MnPaI6 (C2/m); r2SCAN+U+rVV10; monolayer EA: 4.24 eV; net magnetic moment of the monolayer: 6 μB per formula unit; layer thickness d (between outermost atomic centres): 4.20 angstrom; center-to-center distance between adjacent layers in the bulk: 6.39 angstrom; minimum interatomic separation between neighbouring layers: 4.20 angstrom
(101)-oriented SrAg2 surface (Imma), outermost layer Sr, subsurface 2 Ag; DFT (r2SCAN); mean in-plane tensile surface stress: 0.6 N/m
ordered InAs0.75P0.25 (Pmm2), P on the In site, Wyckoff site 1a, (x, y, z) = (0, 0, 0), atomic chemical potentials minimizing the defect formation energy; r2SCAN+rVV10 with HSE06 band edges (remark: further charges may be stable); defect formation energy at the valence band maximum (q = +2): 0.63 eV; defect formation energy at the valence band maximum (q = +1): 1.23 eV
RbLaW2O8 (C2/m), W on La's site; DD-RSH-CAM; charge-state transition level (-2/0) referenced to the VBM: 4.97 eV; charge-state transition level (-2/0) under the CBM: 1.73 eV; charge-state transition level (-3/-2) referenced to the VBM: 5.81 eV; charge-state transition level (-3/-2) under the CBM: 0.89 eV